Computed values

[a mean-field microkinetic model on RPBE//rev-vdW-DF2 (worse than guessing on published processes)] thermal Ni₂Si ALD with Ni(CH₂CHCH₂)₂ as the precursor followed by Si₂Cl₆ and then H₂ as co-reactants on the Ni-terminated (100) face of δ-Ni₂Si (b axis shortest, c axis longest), doses: 10 Pa for 2 s then 100 Pa for 10 s then 100 Pa for 10 s, with 5 s purges (remark: this model missed its lab check; growth from the precursor alone may be false; the precursor already loosens a ligand as it lands; the model has no sink for the precursor's carbon, so any that stays limits growth; unlimited, CVD-like growth from an endless supply of gas, off the film's composition, with solid C favoured): net Ni growth per cycle (400 °C) = 170000 atoms/nm², net Si growth per cycle (400 °C) = 0.00 atoms/nm²
[r²SCAN] amorphous In-Ga oxide (In:Ga = 2:1), O atom (bonded to 3 In and 1 Ga; 3.00 Å from the defect) at interstitial H (charge -1; as H on metal; nearest metals In at 1.8 Å, In at 2.2 Å, In at 2.5 Å, In at 3.0 Å and In at 3.2 Å) (remark: not checked against measurements; a learned potential made the glass; usually not the lowest form at this charge; includes a lasting rearrangement of the glass; without the cell's charged background, about 0.2 eV higher per unit of positive charge; with the core hole its sign may differ): initial-state O 1s binding-energy shift (relative to its element's mean in the defect-free film) = 0.25 eV, initial-state O 1s binding-energy shift (relative to the same atom without the defect) = 0.44 eV
[HSE06 band edges on the r²SCAN+rVV10 line-up] short-circuited Pt(001)/BaTiO₃(001)/Pt(001) capacitor with a tetragonal P4mm film, ferroelectric thickness 17 cation layers, TiO₂ terminal planes, -1% strain along both in-plane axes, fcc platinum contacts strained to match the film, ideally abrupt interfaces, one domain (remark: this method missed its lab check; sensitive to the k-mesh; carriers spilled into the film in r2SCAN+rVV10, so barriers and fields reflect a pinned band edge, not the interface): electron barrier (interface that the polarization points away from) = 0.86 eV, electron barrier (interface that the polarization points toward) = 0.08 eV, hole barrier (interface that the polarization points away from) = 2.50 eV, hole barrier (interface that the polarization points toward) = 3.27 eV
[HSE06] Ti-doped tetragonal ZrO₂ (P42/nmc) with 6.25% of the cation sites substituted, 0 GPa, Zr₃₀Ti₂O₆₄ quasirandom supercell, single configuration (remark: not checked against measurements): calculated band gap (counting any defect levels) = 5.22 eV
[CCSD(T)//ωB97X-D3(BJ)] the gas-phase dissociative ionization e⁻ + BuPO3H2 → CH3CH2CH2CH2P(O)OH⁺ + OH + 2 e⁻, parent molecule: butylphosphonic acid (remark: not checked against measurements): thermochemical threshold energy at 0 K = 12.27 eV
[ωB97M-V/SMD//B3LYP-D4] HF/H₃O⁺-mediated cleavage of the Ti–N bond in aqueous solution (oxidised titanium nitride surface modelled as a Ti(OH)₃-NHTi(OH)₃ cluster), microsolvated by 3 additional H2O, c(preassociated etchant) = 1 mol/L, entering ligand first adds to the metal center (remark: this method missed its lab check; the change with temperature is unreliable; the metal has fewer neighbors than in many solids, so may react far more easily than its film; the metal may hold too few waters; ωB97M-V's barriers on metals are below measured ones; forms with a further bridge, which can be much lower, were left out): Gibbs energy barrier at 80 °C (largest rise from the reactants or any minimum reached first) = 20.1 kJ/mol, log10 of the Eyring rate per bond in s⁻¹ (80 °C, 1 mol/L of preassociated etchant) = 9.9
[B3LYP-D4/C-PCM] second transition state in the aqueous cleavage of the Si-Si bond of Si(OH)3-SiH3 (a cluster model of silicon) by NH3, 3 further explicit waters, etchant at 1 mol/L, associative path; at this point: Si-Si breaks: Si-Si distance (bond to the leaving group) = 3.272 Å, magnitude of the imaginary frequency = 100 cm-1
[PBE0-D3(BJ)//ωB97X-D3(BJ)] gas-phase dissociative ionization e⁻ + GeMe2(NH2)2 → GeMe2(NH2)⁺ + NH2 + 2 e⁻ (remark: not checked against measurements): thermochemical threshold energy at 0 K = 9.54 eV
[r²SCAN+rVV10] isolated Sb atom on free-standing Stone-Wales-defected graphene (remark: not checked against measurements): barrier to pass through the sheet from where it lands = 6.50 eV
[PBEsol] lone copper adatom on a pseudomorphic Rh monolayer film on Ru(0001) (remark: the same calculation in r2SCAN+rVV10 missed its lab check on metal adatoms; the added element's arrangement is assumed): adsorption energy from the free atom (negative if bound) = -3.387 eV
[B3LYP-D4/C-PCM] the second transition state in the aqueous cleavage of the Si-N bond of Si(OH)2-NH in the ring Si(OH)2NH(SiH2NH)2 (a cluster model of silicon nitride) by F⁻, 3 further explicit waters, etchant at 1 mol/L, associative path; at this point: H transfer: Si-N distance (bond to the leaving group) = 1.929 Å, magnitude of the imaginary frequency = 1031 cm-1
[LDA on r²SCAN+rVV10 geometries] wurtzite AlN(0001) capacitor with short-circuited Ta(111) electrodes, 8 cation layers thick, bcc Ta strained to match the film, abrupt interfaces, single domain (remark: the same calculation in HSE06 missed its lab check; an electrode reconstructed): electron barrier (interface that the polarization points away from) = 2.20 eV, electron barrier (interface that the polarization points toward) = 2.23 eV, hole barrier (interface that the polarization points away from) = 2.13 eV, hole barrier (interface that the polarization points toward) = 2.09 eV
[rev-vdW-DF2] single F impurity on a lattice site in the uppermost plane of the stepped (211) surface of Ir, F moves off-site on relaxation (remark: this method missed its lab check on pure metals; metastable, as the impurity lies lower away from the site): substitution energy (F taken from gaseous HF minus ½ H2, Ir returned to solid Ir) = 0.28 eV, segregation energy (from the like site 4.6 Å deep, negative if this site is favored) = -4.11 eV
[ωB97M-V/C-PCM//B3LYP-D4] Si-C bond breaking by HF₂⁻ in the water-solvated SiF₃-CH₃ cluster model of a low-permittivity organosilicate, microsolvated by 6 extra waters, 1 mol/L etchant, associative route (remark: this method missed its lab check; the change with temperature is unreliable): log10 of the Eyring rate per bond in s⁻¹ (80 °C, 1 mol/L of etchant) = -6.0
[r²SCAN] CeO₂ (Fm-3m), CaF2-type, under uniaxial tensile stress along [110] (remark: past the first instability in r2SCAN): transverse strain (along [001], at 30% tensile strain) = -1.1 %, transverse strain (along [001], at 32.5% tensile strain) = -1.0 %, transverse strain (along [001], at 35% tensile strain) = -0.8 %
[RPBE//rev-vdW-DF2] BBr2 adsorbed on W(110) (remark: the same calculation in rev-vdW-DF2 missed its lab check; some starts fell apart, so it may be short-lived): formation energy (against HBr(g), BH3(g) and H2(g)) = -2.48 eV
[r²SCAN] amorphous In-Ga-Zn oxide (In:Ga:Zn = 5:1:3), O atom (bonded to 2 In and 2 Zn; 3.17 Å from the defect) at an O vacancy holding two H (charge +2; as one H on metal and a hydroxyl; the missing O was bonded to 3 In and 1 Zn; nearest metals In at 2.1 Å, In at 2.1 Å, In at 2.6 Å, Zn at 2.7 Å and In at 3.6 Å) (remark: such values missed their lab check; a learned potential made the glass; includes a lasting rearrangement of the glass): quadrupole coupling C_Q of ¹⁷O = -2.26 MHz, field-gradient asymmetry η = 0.43
[RPBE-D3//r²SCAN+rVV10] RuCp2 adsorbed on hydroxylated monoclinic HfO2(-111), with 2.3 terminal OH, 2.3 bridging OH and 2.3 H2O per nm², molecularly adsorbed at 0.76 per nm² (remark: not checked against measurements): adsorption energy (negative if bound) = -0.78 eV
[r²SCAN + Landauer transport] fcc Rh Σ5 (210)[001] symmetric tilt grain boundary with P segregant, interstitial solute, 1.24×10¹⁴ atoms/cm² (remark: this method missed its lab check on pure metals' clean boundaries; may not be converged): specific resistance added to the clean boundary's = 0.016 fΩ m², specific resistance = 0.325 fΩ m², mean electron reflection probability = 43.4 %, Landauer conductance per area = 1.333 ×10¹⁵ S/m²
[transition-state theory on HSE06-D3(BJ)//r²SCAN+rVV10] a-Si₃N₄ with an areal density of 4.3 per nm² for NH₂ and 4.3 per nm² for NH, dicarbonyl(cyclopentadienyl)(ethyl)ruthenium adsorbed on a full inhibitor layer of acetylacetone (enol) (bound by Hacac + NH2* → C5H7O2* + NH3; 3.4 per nm²), simulation cell cross-section 1.16 nm² (remark: not checked against measurements; one patch of a glass that a learned potential made; the slab has a lower form; with estimated vibrations): Arrhenius activation energy of molecular desorption (250 °C) = 0.54 eV, log10 of the rate constant of molecular desorption in s⁻¹ (150 °C) = 11.4, log10 of the rate constant of molecular desorption in s⁻¹ (250 °C) = 12.7
[B2GP-PLYP-D3(BJ)//ωB97X-D3(BJ)] gaseous MoF3Cl, name: chlorotrifluoromolybdenum (remark: not checked against measurements): vertical ionization energy = 9.51 eV, adiabatic ionization energy = 9.23 eV, vertical electron affinity = 1.04 eV, adiabatic electron affinity = 2.43 eV, anion vertical detachment energy = 3.89 eV
[HSE06] Mg/Ge co-substituted wurtzite AlN with cation-site fractions of 25% Mg and 25% Ge, zero pressure, one Al₂₄Mg₁₂Ge₁₂N₄₈ SQS, single-domain state (remark: not checked against measurements): piezoelectric constant e33 = 1.28 C/m², piezoelectric constant e31 = -0.52 C/m², piezoelectric constant e15 = -0.32 C/m², piezoelectric constant e31,f of a clamped film = -0.91 C/m²
[HISS] self-trapped holes (a peroxide at charge +2) in amorphous In-Ga-Zn oxide (In:Ga:Zn = 2:3:1), on atoms within a few Å of an O site at the top of the valence band, originally bonded to Zn at 1.92 Å, Zn at 1.94 Å, In at 2.02 Å (remark: a learned potential made the glass; not checked against measurements, and a related check on crystals missed; a single hole may be bound too weakly; one site in one model): effective correlation energy U = -0.27 eV
[r²SCAN] polar orthorhombic (Pca21) ZrO₂ with Sr on 3.12% of the cation sites and compensating vacancies on 1.56% of the O sites, (111) film, biaxial strain ε = +1%, one quasi-random cation arrangement in a Zr₃₁SrO₆₃ cell (remark: not checked against measurements): mean static permittivity (at fixed strain) = 27.2, static permittivity normal to the film (at fixed strain) = 26.9, mean optical permittivity = 4.96, static permittivity along the long axis a (at fixed strain) = 22.8, static permittivity along b (at fixed strain) = 28.8, static permittivity along the polar axis c (at fixed strain) = 30.0